First-principles data

ZrNiAuAl intermetallic (P6̄m2), substitutional Pd on the Ni site (Pd_{Ni}), 1 in 8 / HSE12s / density of states N(E) averaged over approximately E_F ± 0.4 eV: 0.360 states/eV per atom
Ca4MgCdP2As2 (Cm) / WC (remark: doubtful: it includes the strain energy of another functional's geometry) / mixing enthalpy with respect to Cmc21 Ca₂MgPAs and Cmc21 Ca₂CdPAs: 0.202 meV per atom